Computed values

formula & symmetry & case & method & remark & result \\
\hline
gas-phase oxidative addition Rh(acac)(cod) + N2H4 → Rh(acac)(NH2)2(cod) & - & acac: acetylacetonate, cod: 1,5-cyclooctadiene & ωB97X-D3(BJ) & - & N-N distance (broken bond, in the product) 2.71 Å; N-N Mayer bond order (broken bond, in the product) 0.00; Rh-N distance (shorter new bond in the product) 1.99 Å; Rh-N Mayer bond order (shorter new bond in the product) 0.99; Rh-N distance (longer new bond in the product) 2.03 Å; Rh-N Mayer bond order (longer new bond in the product) 1.04 \\
α-cristobalite SiO2(101) with 4.9 single silanols per nm² & - & C atom (bonded to 3 H and In; one of 2 alike) of intact adsorbed InMe2Cl, coverage 0.61 per nm² & r2SCAN on r2SCAN+rVV10 geometries & - & Bader charge of C (ground state) -0.33 e; Bader charge of C (with the core hole, counting its charge) -1.20 e; adsorbate's gain of Bader electrons with the core hole (which overstates the charge transfer) 0.07 \\
Si & - & complex formed by a substitutional Te impurity and a substitutional Al impurity (Te_Si–Al_Si), charge-state-specific ground-state geometry & hybrid DFT (HSE06) & - & relaxation volume (charge 0) 15.9 Å³; slope of the formation energy with tensile biaxial strain in the (001) plane (charge 0) -122 meV/%; slope of the formation energy with tensile strain under uniaxial stress along [110] (charge 0, minimum over orientations) -77 meV/%; slope of the formation energy with tensile strain under uniaxial stress along [110] (charge 0, maximum over orientations) -38 meV/% \\
o-HfO2 & Pca2_1, no. 29 & complex formed by an O self-interstitial and a substitutional Ti impurity at the Hf site (O_i–Ti_Hf), charge +1, spin 1/2, about C1 symmetry, nucleus: Ti with 8 O at 1.91 to 2.70 Å, part of the defect, 2.16 Å from the atom with the most spin & PBEsol on HSE06 geometries & transition-metal guests' couplings missed their lab check; this charge is never the stable one; the electron may be partly the host's own & isotropic ⁴⁷Ti hyperfine coupling a 1.56 MHz; axial ⁴⁷Ti hyperfine coupling b (A∥ = a + 2b) 0.27 MHz \\
fluorinated MgO(111), with 13.1 bridging F per nm² & - & band of the antisymmetric Mg-F stretch of F bonded to three Mg (mixed with the Mg-F stretch of F bonded to three Mg; motion of the slab's own bonds; 15 modes per cell), 0.9 nm² cell & DFT (PBEsol) & - & mean length of the stretching bonds 1.969 Å \\
second transition state in the aqueous cleavage of the Si-O bond of SiF3-OSi(NH2)3 (a cluster model of silicon oxynitride) by H3PO4 & - & 3 further explicit waters, etchant at 1 mol/L, associative path; at this point: Si-O forms & B3LYP-D4/C-PCM & - & Si-O distance (bond to the leaving group) 1.677 Å; magnitude of the imaginary frequency 88 cm-1; Si-O distance (forming bond) 2.942 Å; angle between the forming bond and the bond to the leaving group 180 degrees \\
Sc in place of one Si atom 0.5 Å below the Si-terminated tetragonal MoSi2(112) surface & - & Sc relaxes off the site & BEEF-vdW on rescaled rev-vdW-DF2 geometries & the same calculation in rev-vdW-DF2 missed its lab check on pure metals & substitution energy (Sc taken from solid Sc, Si returned to solid Si) -0.87 eV; segregation energy (from the like site 4.4 Å deep, negative if this site is favored) -1.77 eV \\
amorphous mixed oxide of indium, gallium and zinc in the atomic proportions 4:1:1 & - & In atom (bonded to 6 O; 3.99 Å from the defect) at interstitial H (charge -1; as a hydroxyl; nearest metals Ga at 2.4 Å, In at 2.7 Å, In at 2.7 Å, In at 2.9 Å and In at 3.1 Å) & DFT (r2SCAN) & such values missed their lab check, which had only other elements; a learned potential made the glass; metals trap two of the electrons, and in HSE06 such forms are almost never as stable as charge +1; includes a lasting rearrangement of the glass & quadrupole coupling C_Q of ¹¹⁵In 181 MHz; field-gradient asymmetry η 0.07 \\
amorphous Ga-Zn oxide (Ga:Zn = 1:1) & - & Ga atom (bonded to 4 O at 1.81 to 1.92 Å) (the highest in coupling of 6 such), defect-free, quenched sample 3 & LAK on r2SCAN geometries & such values missed their lab check; a learned potential made the glass & quadrupole coupling C_Q of ⁷¹Ga 22.1 MHz \\
amorphous InGaO_x (In/Ga = 1/1) & - & O atom (bonded to 3 In; 3.11 Å from the defect) at an O vacancy holding one H (charge +1; as H on metal; the missing O was bonded to 2 In and 2 Ga; nearest metals Ga at 2.1 Å, In at 2.2 Å, Ga at 2.4 Å, In at 2.9 Å and In at 3.4 Å) & DFT (r2SCAN) & not checked against measurements; a learned potential made the glass; the structure isn't a minimum in HSE06; without the cell's charged background, about 0.2 eV higher per unit of positive charge; with the core hole its sign may differ & initial-state O 1s binding-energy shift (relative to its element's mean in the defect-free film) -0.31 eV; initial-state O 1s binding-energy shift (relative to the same atom without the defect) -0.12 eV \\
product complex for the gas-phase ligand-exchange reaction Ti(CH3)Cl3 + AlI3 → Ti(CH3)Cl2I + AlClI2 & - & singlet state & ωB97X-D3(BJ) & - & entropy at 298 K and 1 bar relative to the separated reactants -172.5 J/(mol K); Cl-Al distance (additional bond between the two reactants) 2.23 Å; Cl-Al Mayer bond order (additional bond between the two reactants) 0.73; total Hirshfeld charge on the first reactant's atoms 0.05 e \\
zinc-blende GaSb & F-43m & Na on Ga's site, charge -2, Na relaxed off the site, like an interstitial beside a vacancy, no free-carrier scattering, 1e20 defects/cm³ & PBEsol (partly with r2SCAN force constants) + T-matrix and Boltzmann transport & the same calculation in r2SCAN missed its lab check on dopants that give free carriers; the defect's scattering is probably a little low; from a small supercell, whose images affect the defect strongly; the host's gap nearly or wholly closes in this functional & lattice thermal conductivity at 300 K (free paths limited by boundaries to 20 nm) 2.44 W/(m K); lattice thermal conductivity at 300 K (free paths limited by boundaries to 100 nm) 3.83 W/(m K); lattice thermal conductivity at 300 K (free paths limited by boundaries to 1000 nm) 6.00 W/(m K) \\
atomic F adsorbed on Co/Si-terminated CoSi2(110) & - & - & rev-vdW-DF2 & this method missed its lab check on binding energies & harmonic free energy of adsorption at 10 Pa (200 °C) -4.07 eV; harmonic free energy of adsorption at 10 Pa (300 °C) -3.86 eV; harmonic free energy of adsorption at 10 Pa (400 °C) -3.65 eV \\
(111)-oriented germanium in which every top surface atom carries one H atom & - & etch step (*Ge)2GeCl2 + HCl(g) → (*Ge)GeCl3 + *GeH (HCl breaking the Ge-Ge back bond; once the site has reacted with 1 HCl), 1.25 nm² surface cell & HSE06-D3(BJ)//r2SCAN+rVV10 & its k-points omit Γ, so the gap may be too wide & calculated gap of the thin slab with its surface states (before the step) 1.87 eV; highest occupied level of the slab (before the step, relative to vacuum) -5.40 eV; lowest unoccupied level of the slab (before the step, relative to vacuum) -3.53 eV; calculated gap of the thin slab with its surface states (at the transition state) 1.02 eV; calculated gap of the thin slab with its surface states (with the products adsorbed) 1.43 eV \\
amorphous mixed oxide of indium, gallium and zinc in the atomic proportions 2:3:1 & - & Ga atom (bonded to 5 O; 3.59 Å from the defect) at an O vacancy (charge +2; the missing O was bonded to 1 In and 2 Ga; nearest metals Ga at 2.3 Å, Ga at 2.4 Å, In at 2.6 Å, Zn at 2.8 Å and Ga at 3.1 Å) & DFT (r2SCAN) & not checked against measurements; a learned potential made the glass; includes a lasting rearrangement of the glass; without the cell's charged background, about 0.2 eV higher per unit of positive charge; with the core hole its sign may differ & initial-state Ga 1s binding-energy shift (relative to its element's mean in the defect-free film) -0.32 eV; initial-state Ga 1s binding-energy shift (relative to the same atom without the defect) -0.12 eV \\
monoclinic ZrO2 & P21/c & Ga on Zr's site next to Ta on Zr's site, charge +1, spin 1/2, about C1 symmetry, nucleus: Zr with 7 O at 2.04 to 2.30 Å, 2.3 Å from the atom with the most spin & DD-PBE0 on HSE06 geometries & a lower, rearranged state exists; the isotropic part is numerically unsure by about 3 MHz; the isotropic part lacks core polarization & isotropic ⁹¹Zr hyperfine coupling a 9.02 MHz \\